Simulation summary

We ran DFT (r2SCAN) on a neutral Ta antisite on the Hf site (TaHf) in a sheet of HfZrTaSe6 (36-site supercell, all Δμ = 0 relative to the elemental phases) and found that its formation energy is 1.88 eV.
We ran HSE06+D3 on a 2D sheet of GaSeF in Pnnm, orthorhombic (2 monolayers) and found that its calculated smallest direct gap is 4.028 eV.
We ran hybrid DFT (HSE06) on cubic Laves phase NbCo2 and found that its calculated band gap is 0.00 eV. Experiment gives it a band gap of 0 eV (MgCu2 type, a metal, no gap).
When Sr2Ni3 in Cmce, orthorhombic is calculated with HSE12, the density of states within about 0.4 eV of the Fermi level is 0.290 states/eV per atom.